Simulation summary

Task: estimate the r²SCAN+rVV10 result for Nb2NiSe2S4 (space group C2/m, no. 12).
Answer: bulk-to-shear modulus ratio 1.79, longitudinal sound velocity 3.94 km s⁻¹, shear sound velocity 2.23 km s⁻¹, average elastic wave velocity v_m 2.48 km s⁻¹, Debye temperature T_D 273 K and glass limit of κ_lat 0.64 W m-1 K-1

Task: estimate the r²SCAN+rVV10 result for BaAg2SiTe2Se2 (space group C2, no. 5).
Answer: bulk-to-shear modulus ratio 2.37, longitudinal sound velocity 2.96 km s⁻¹, shear sound velocity 1.54 km s⁻¹, average elastic wave velocity v_m 1.73 km s⁻¹, Debye temperature T_D 168 K and glass limit of κ_lat 0.36 W m-1 K-1